SiO2 on 4H-SiC(0001) and (000-1) (model 4), C atom (bonded to 1 C at 1.57 Å and 3 Si at 1.92 to 1.95 Å; 1.6 Å from the defect's centre; 1.3 Å into the 4H-SiC from the interface at the Si face (0001) of 4H-SiC) at a C dangling bond (backed by three C, a C on a Si site of the top layer) (charge 0; spin moment 1 μB; 1.1 Å into the 4H-SiC from the interface at the Si face (0001) of 4H-SiC) in a stack
functional: HSE06
remark: one small model of the interface
ground-state intrinsic atomic orbital charge q_IAO of C: -0.78 e